Computed values

- α-SiO₂ (cristobalite) (101) functionalized with 4.9 NH₂ groups per nm², etch step (*O)SiF3 + H2O(g) → *OH + SiF3(OH)(g) (H2O breaking the last Si-O back bond; once the site has reacted with 2 HF), 1.63 nm² cell: HSE06-D3(BJ)//r2SCAN+rVV10 with a ωB97M-V cluster correction (remark: not checked against measurements; the surface is metastable, as it has a lower form) adsorption energy before reaction (negative if bound) -0.55 eV, reaction energy (from the separated reactants to the separated products) 0.56 eV, reaction energy (from the separated reactants to the adsorbed products, before desorption) -0.27 eV